Calculated properties

4H-SiC(0001), with one OH on each top Si atom, reaction O-H* + ZnEt2 → O-ZnEt* + C2H6 (first ligand exchange), 0.98 nm² cell by HSE06-D3(BJ)//r2SCAN+rVV10 with a CCSD(T) cluster correction (remark: not checked against measurements; on the hexagonally stacked one of this polytype's two terraces) => pre-reaction adsorption energy (negative = energetically favorable) -0.56 eV, net energy change from isolated reactants to isolated products -1.91 eV, E(adsorbed products before desorption) − E(separated reactants) -2.18 eV, energy of desorption of the volatile reaction product 0.27 eV